First-principles data

Compound, System, Functional, Remark, Result
extra H atom at the dangling bond of a Si atom bound to three C atoms in the vicinity of the SiO2/4H-SiC(11-20) interface, "interface 1, depth 0.8 Å on the 4H-SiC side", HSE06 hybrid DFT, one site in one model; this method missed its lab check, C-13 A_iso for the atom with the most unpaired spin in the +1 charge state 10.1 MHz
clean W(110), "methoxo(methyl)bis(methylcyclopentadienyl)hafnium adsorbed on a full inhibitor layer of butanethiol (bound by BuSH → C4H9* + S* + ½ H2; 2.7 per nm²), less one molecule per cell,, slab cell with a surface area of 1.48 nm²", optB88-vdW//r2SCAN+rVV10, not checked against measurements, "molecular adsorption energy, E(surface + molecule) − E(surface) − E(molecule) -1.26 eV"
Si(CF3)Cl3 → SiCl3 + CF3 (gas phase), -, B2GP-PLYP-D3(BJ)//ωB97X-D3(BJ), not checked against measurements, BDE at 0 K 3.52 eV
vacuum-separated HfO2 (101) slab containing 2 cation planes and constructed from the tetragonal structure (space group P42/nmc), "each surface loses 4 O per 45 Å² cell and gains 2 F per O lost, hkl referred to a 3.6 × 3.6 × 5.2 Å cell", HSE06 on r2SCAN+rVV10 geometries, "not checked against measurements; the film left that phase as it relaxed, and what it became depends on the search; the phase may yet survive in DFT", "surface excess energy per unit area, averaged over the top and bottom surfaces and referenced to the crystal and free HF and H2O at 0 K -1.165 J m⁻²; energy with respect to the bulk monoclinic (P21/c) phase and isolated HF and H2O molecules at 0 K -658.1 meV per cation; oxygen-to-fluorine substitution energy of the bare film per O replaced by 2 F (reactant HF, byproduct H2O, negative if favorable) -1.606 eV; magnitude of the vacuum-level offset between the two faces 0.00 eV"
diamond cubic Si, "rhenium interstitial, minimum-energy configuration at every charge state", HSE06 hybrid DFT, a charge isn't stable at this strain, ε(0/-1) − E_VBM at -2% biaxial (001) strain 0.949 eV; ε(0/-1) − E_VBM at +2% biaxial (001) strain 0.924 eV
amorphous InGaZnO4, "O atom (bonded to 2 In and 1 Ga; to 2 In and 2 Ga without the defect; 2.08 Å from the defect) at interstitial H (charge -1; as a hydroxyl; nearest metals Ga at 2.5 Å, Ga at 2.7 Å, In at 2.7 Å, Zn at 2.7 Å and Ga at 2.8 Å)", LAK on r2SCAN geometries, "such values missed their lab check; a learned potential made the glass; it may ionize in a larger cell; metals trap two of the electrons, and in HSE06 such forms are almost never as stable as charge +1; includes a lasting rearrangement of the glass", C_Q(¹⁷O) -4.23 MHz
SiCl4 on rutile TiO2(110) with a chlorinated surface of 2.6 terminal and 2.6 bridging Cl per nm², "undissociated, 0.87 molecules/nm²", RPA@PBEsol//r2SCAN+rVV10, not checked against measurements; depends on the slab's thickness, adsorbate binding energy Eb (more negative = stronger binding) -0.43 eV
bare α-Al2O3(0001), "I atom (bonded to Hf) of intact adsorbed HfI4, coverage 0.73 per nm²", PBEsol ΔSCF on r2SCAN+rVV10 geometries, "not checked against measurements; at best metastable, as a reacted form is lower", chemical shift ΔEb of the iodine 3d5/2 binding energy relative to iodine bonded to hafnium in HfI4 vapour -2.37 eV
MnCl2⁺ + Cl + 2e⁻ channel in electron ionization of gaseous MnCl3, -, PBE0-D3(BJ)//ωB97X-D3(BJ), not checked against measurements, thermochemical threshold at 0 K 12.33 eV
dimethylaluminum chloride on clean InAs(110), "undissociated, 0.64 molecules/nm²", r2SCAN+rVV10, -, minimum Cl-In distance between adsorbate Cl and surface In 2.69 Å; minimum Al-As distance between adsorbate Al and surface As 2.54 Å; largest Δr(Al–Cl) upon adsorption 0.160 Å; largest Δr(Al–C) upon adsorption 0.042 Å
Er-doped rutile TiO2 with 1 Er replacing Ti and 1 interstitial H per 8 formula units, "lowest-energy configuration found, relaxed to zero stress, space group P1, parent rutile axes with a ≤ b", DFT (PBEsol), not checked against measurements; undoped rutile TiO2 comes out much too soft; includes local shifts around the defects, mean polar off-centring of titanium along the a axis 0.080 Å; average Ti polar off-centering along b 0.047 Å; site-averaged Ti polar displacement δc 0.014 Å
gas-phase reaction NH3 + cyclo[OSiH2OSiH2] → NH2SiH2OSiH2OH, second reactant: a molecular model of a siloxane ring of two Si; surface modeled: silica, transition-state theory with Eckart tunneling on ωB97M-V//ωB97X-D3(BJ), not checked against measurements, decadic logarithm of the fraction of reactive collisions in the infinite-pressure limit at 100 °C -9.7; decadic logarithm of the fraction of reactive collisions in the infinite-pressure limit at 200 °C -8.5; decadic logarithm of the fraction of reactive collisions in the infinite-pressure limit at 300 °C -7.6; decadic logarithm of the fraction of reactive collisions in the infinite-pressure limit at 400 °C -7.0
fcc Cu(111) / 3 atomic planes of hcp Ti(0001) / 7 atomic planes of N-terminated rock-salt TiN(111) / fcc Cu(111) junction, "listed from the bottom up, matched at 13:9:9:13 surface cells, strained by up to 2.1%, each crystal's close-packed rows turned from the last one's by 14° then 0° then 14°, the two leads aligned", LAK + Landauer transport, the same calculation in r2SCAN missed its lab check on sharp joins of pure metals; an idealized interface, RA product 4.33 fΩ m²; mean electron reflection probability 82.9 %; Landauer G/A 0.1913 ×10¹⁵ S/m²
clean Ge(001)-2×1, "band of the Si-H stretch of SiH3 bonded to Si (the lower in wavenumber of 2 such; one mode per cell) at the reacting site after the step Si2H6(g) → Si2H5* + H* (at neighbouring atoms of two dimers in one row (bare Ge and bare Ge)), 2.6 nm² cell", DFT (PBEsol), the product may have lower forms, harmonic frequency 2033 1/cm
reaction H2* + Cl* → HCl* + H* on Rh(111) precovered with 4.0 Cl per nm², lateral cell area: 1.01 nm², harmonic transition-state theory on RPBE//rev-vdW-DF2, "a stray imaginary mode, so a lower structure may lie near; DFT didn't follow the whole path", "log10(kf/s⁻¹) at 200 °C, per site at unit coverages 8.1; log10(kf/s⁻¹) at 300 °C, per site at unit coverages 9.1; log10(kf/s⁻¹) at 400 °C, per site at unit coverages 9.9"
Ti_Si substitutional defect at the (112) symmetric [1-10]-tilt grain boundary in C11b WSi2, solute concentration at the boundary of 1 atom/0.82 nm², DFT (PBEsol), not checked against measurements, "change in ideal work of separation per segregant atom, Rice-Wang thermodynamic model, segregant remaining at its as-fractured site (negative if embrittling) 0.68 eV"